At the r2SCAN shifted to the HSE06 gap level, orthorhombic V4Bi3LaO16 [No. 21] shows a refractive index n (λ → ∞) of 2.22, an ε_∞ of 4.91, a n(589 nm) of 2.30, a birefringence in the long-wavelength limit of 0.223, a birefringence value (Δn) at λ = 589 nm of 0.257 and an Abbe's number of 20.
At the r2SCAN shifted to the HSE06 gap level, Ba4MgRe2O12 [R3m] shows a refractive index n (λ → ∞) of 2.18, an ε_∞ of 4.74, a n(589 nm) of 2.27, a birefringence in the long-wavelength limit of 0.038, a birefringence value (Δn) at λ = 589 nm of 0.041 and an Abbe's number of 16.
According to r2SCAN+rVV10 shifted to the HSE06 gap, Li2ZrCl6 [P-31c] has a refractive index n (λ → ∞) of 1.85, an ε_∞ of 3.41, a n(589 nm) of 1.89, a birefringence in the long-wavelength limit of 0.028, a birefringence value (Δn) at λ = 589 nm of 0.030 and an Abbe's number of 27.
According to r2SCAN shifted to the HSE06 gap, Ac6TcO12 [R-3] has a refractive index n (λ → ∞) of 2.14, an ε_∞ of 4.57, a n(589 nm) of 2.19, a birefringence in the long-wavelength limit of 0.071, a birefringence value (Δn) at λ = 589 nm of 0.065 and a direct absorption edge (α = 1 μm⁻¹) of 1.63 eV.
According to r2SCAN+rVV10 shifted to the HSE06 gap, tetragonal ordered Ba0.5Ca0.5Te [No. 141] has a refractive index n (λ → ∞) of 2.38, an ε_∞ of 5.68, a n(589 nm) of 2.58, a birefringence in the long-wavelength limit of 0.004, a birefringence value (Δn) at λ = 589 nm of 0.014 and a direct absorption edge (α = 1 μm⁻¹) of 2.74 eV.
According to r2SCAN+rVV10 shifted to the HSE06 gap, triclinic C10H5ClO3 [No. 2] has a refractive index n (λ → ∞) of 1.83, an ε_∞ of 3.36, a n(589 nm) of 1.89, a birefringence in the long-wavelength limit of 0.504, a birefringence value (Δn) at λ = 589 nm of 0.568 and an Abbe's number of 19.
At the r2SCAN+rVV10 shifted to the HSE06 gap level, trigonal Bi4Y2S9 [No. 165] shows a refractive index n (λ → ∞) of 3.01, an ε_∞ of 9.08, a n(589 nm) of 3.44, a birefringence in the long-wavelength limit of 0.042, a birefringence value (Δn) at λ = 589 nm of 0.004 and a direct absorption edge (α = 1 μm⁻¹) of 2.53 eV.
At the r2SCAN shifted to the HSE06 gap level, rhombohedral AmK2Te3O12 [No. 166] shows a refractive index n (λ → ∞) of 1.81, an ε_∞ of 3.27, a n(589 nm) of 1.85, a birefringence in the long-wavelength limit of 0.086, a birefringence value (Δn) at λ = 589 nm of 0.108 and an Abbe's number of 24.